First-principles data

[r2SCAN] amorphous In-Ga-Zn oxide (In:Ga:Zn = 1:3:6), H atom (neighbours Zn at 1.62 Å (which has 3 O), Zn at 1.92 Å (4 O); nearest O at 2.50 and 2.64 Å) at an O vacancy with one H 2.4 Å away (charge 0; as H on metal; the missing O was bonded to 1 Ga and 2 Zn; the metals nearest to the vacant site are Zn at 1.6 Å, Ga at 1.8 Å, Ga at 2.7 Å, Zn at 2.9 Å and Zn at 3.4 Å) (remark: a learned potential made the glass; this form is never the stable one in HSE06): s-orbital spin population in the atom's PAW sphere = 0.010 electrons
[HSE06 on r2SCAN geometries] a-InGaZnO4 (low density, 5.24 g/cc), O atom (neighbours Zn at 2.02 Å (which has 4 O), In at 2.07 Å (6 O), Zn at 2.14 Å (5 O), In at 2.18 Å (4 O); 5.28 Å from the defect) at an O vacancy holding one H (charge 0; as H on metal; the missing O was bonded to 2 Ga and 1 Zn; nearest metals Ga at 1.7 Å, Zn at 2.0 Å, Ga at 2.3 Å, Zn at 3.0 Å and Zn at 3.4 Å) (remark: a learned potential made the glass; it may ionize in a larger cell; this form is never the stable one in HSE06): s-orbital spin population in the atom's PAW sphere = 0.008 electrons, p-orbital spin population in the atom's PAW sphere = 0.073 electrons
[r2SCAN] amorphous indium gallium oxide with an atomic In:Ga ratio of 3:1, Ga atom (neighbours O at 1.87, 1.87 and 1.93 Å; H at 1.54 Å; nearest metal In at 2.93 Å; 1.54 Å from the defect) at an O vacancy holding one H (charge 0; as H on metal; the missing O was bonded to 2 In and 1 Ga; nearest metals In at 2.0 Å, Ga at 2.2 Å, Ga at 2.9 Å, In at 3.3 Å and In at 3.6 Å) (remark: a learned potential made the glass; it may ionize in a larger cell; this form is never the stable one in HSE06): s-orbital spin population in the atom's PAW sphere = 0.007 electrons, p-orbital spin population in the atom's PAW sphere = 0.009 electrons, l = 2 spin population in the atom's PAW augmentation sphere = 0.002 electrons
[HSE06 on r2SCAN geometries] amorphous In-Ga-Zn-O (In:Ga:Zn = 1:1:2), O atom (neighbours Ga at 1.88 Å (which has 3 O), Ga at 1.88 Å (4 O), In at 2.17 Å (4 O); 5.83 Å from the defect) at an O vacancy (charge +1; the missing O was bonded to 2 Ga and 1 Zn; nearest metals Ga at 1.9 Å, Zn at 2.3 Å, Ga at 2.4 Å, Zn at 3.1 Å and Ga at 3.5 Å) (remark: a learned potential made the glass; this form is never the stable one in HSE06): s-orbital spin population in the atom's PAW sphere = 0.012 electrons, p-orbital spin population in the atom's PAW sphere = 0.046 electrons
[LAK on r2SCAN geometries] amorphous In-Ga-Zn-O (In:Ga:Zn = 5:1:6), Zn atom (neighbours O at 1.98, 1.99 and 2.04 Å; H at 1.72 Å; nearest metal Zn at 2.95 Å; 1.72 Å from the defect) at an O vacancy holding one H (charge 0; as H on metal; the missing O was bonded to 1 In, 1 Ga and 2 Zn; nearest metals Ga at 1.6 Å, In at 2.0 Å, Zn at 2.6 Å, Zn at 2.7 Å and Zn at 2.7 Å) (remark: a learned potential made the glass; it may ionize in a larger cell; this form is never the stable one in HSE06): s-orbital spin population in the atom's PAW sphere = 0.007 electrons, p-orbital spin population in the atom's PAW sphere = 0.010 electrons, l = 2 spin population in the atom's PAW augmentation sphere = 0.004 electrons
[HSE06 on r2SCAN geometries] amorphous gallium zinc oxide with an atomic Ga:Zn ratio of 5:1, Ga atom (neighbours O at 1.86, 1.93 and 1.99 Å; nearest metal Ga at 2.94 Å; 3.07 Å from the defect) with the most spin in its sphere at an O vacancy holding one H (charge 0; as H on metal; the missing O was bonded to 2 Ga and 1 Zn; nearest metals Ga at 1.6 Å, Zn at 2.1 Å, Ga at 2.8 Å, Ga at 3.1 Å and Ga at 3.2 Å) (remark: a learned potential made the glass; this form is never the stable one in HSE06): s-orbital spin population in the atom's PAW sphere = 0.205 electrons, p-orbital spin population in the atom's PAW sphere = 0.096 electrons, l = 2 spin population in the atom's PAW augmentation sphere = 0.009 electrons
[HSE06 on r2SCAN geometries] amorphous In-Ga-Zn-O (In:Ga:Zn = 3:2:1), Ga atom (neighbours O at 1.82, 1.86 and 2.00 Å; nearest metal Zn at 2.55 Å; 1.9 Å from the defect) with the most spin in its sphere at an O vacancy holding one H (charge 0; as H on metal; the missing O was bonded to 1 In, 1 Ga and 2 Zn; nearest metals Zn at 1.9 Å, Ga at 1.9 Å, Zn at 2.4 Å, In at 2.4 Å and Ga at 2.6 Å) (remark: a learned potential made the glass; this form is never the stable one in HSE06): s-orbital spin population in the atom's PAW sphere = 0.104 electrons, p-orbital spin population in the atom's PAW sphere = 0.126 electrons, l = 2 spin population in the atom's PAW augmentation sphere = 0.011 electrons
[r2SCAN] amorphous indium zinc oxide with an atomic In:Zn ratio of 5:1, In atom (neighbours O at 2.01, 2.03, 2.24 and 2.43 Å; nearest metal In at 2.99 Å; 3.12 Å from the defect) with the most spin in its sphere at an O vacancy holding one H (charge 0; as H on metal; the missing O was bonded to 3 In; nearest metals In at 2.1 Å, In at 2.1 Å, In at 2.2 Å, In at 3.1 Å and Zn at 3.5 Å) (remark: a learned potential made the glass; the structure isn't a minimum in HSE06; it may ionize in a larger cell; this form is never the stable one in HSE06): s-orbital spin population in the atom's PAW sphere = 0.089 electrons, p-orbital spin population in the atom's PAW sphere = 0.082 electrons, l = 2 spin population in the atom's PAW augmentation sphere = 0.004 electrons
[r2SCAN] amorphous indium zinc oxide with an atomic In:Zn ratio of 1:5, Zn atom (neighbours O at 1.91, 1.94, 1.98 and 2.00 Å; nearest metal Zn at 2.87 Å; 5.08 Å from the defect) at an O vacancy with one H 2.0 Å away (charge 0; as H on metal; the missing O was bonded to 4 Zn; the metals nearest to the vacant site are Zn at 1.9 Å, Zn at 1.9 Å, Zn at 2.3 Å, Zn at 2.4 Å and Zn at 3.4 Å) (remark: a learned potential made the glass; it may ionize in a larger cell; this form is never the stable one in HSE06): s-orbital spin population in the atom's PAW sphere = 0.005 electrons, p-orbital spin population in the atom's PAW sphere = 0.005 electrons, l = 2 spin population in the atom's PAW augmentation sphere = 0.003 electrons
[HSE06 on r2SCAN geometries] amorphous indium gallium oxide with an atomic In:Ga ratio of 1:5, Ga atom (neighbours O at 1.85, 1.87, 1.88 and 1.88 Å; nearest metal Ga at 2.98 Å; 5.17 Å from the defect) at an O vacancy with one H 2.8 Å away (charge 0; as H on metal; the missing O was bonded to 1 In and 2 Ga; the metals nearest to the vacant site are Ga at 2.1 Å, In at 2.2 Å, Ga at 2.6 Å, In at 2.8 Å and Ga at 3.2 Å) (remark: a learned potential made the glass; this form is never the stable one in HSE06): s-orbital spin population in the atom's PAW sphere = 0.003 electrons, p-orbital spin population in the atom's PAW sphere = 0.002 electrons, l = 2 spin population in the atom's PAW augmentation sphere = 0.001 electrons
[HSE06 on r2SCAN geometries] amorphous gallium zinc oxide with an atomic Ga:Zn ratio of 1:5, Ga atom (neighbours O at 1.82, 1.83, 1.87 and 1.90 Å; nearest metal Zn at 2.83 Å; 4.61 Å from the defect) at an O vacancy holding one H (charge 0; as H on metal; the missing O was bonded to 4 Zn; nearest metals Zn at 1.9 Å, Zn at 1.9 Å, Zn at 2.2 Å, Zn at 2.7 Å and Zn at 2.9 Å) (remark: a learned potential made the glass; it may ionize in a larger cell; this form is never the stable one in HSE06): s-orbital spin population in the atom's PAW sphere = 0.002 electrons, p-orbital spin population in the atom's PAW sphere = 0.002 electrons, l = 2 spin population in the atom's PAW augmentation sphere = 0.000 electrons